compound, symmetry, theory, calculated density [g/cm^3], energy relative to the most stable decomposition products [meV per atom], cohesive energy (E_coh) [eV atom⁻¹]
CoGaAl2O6, #13, r²SCAN, 5.27, 24, 5.66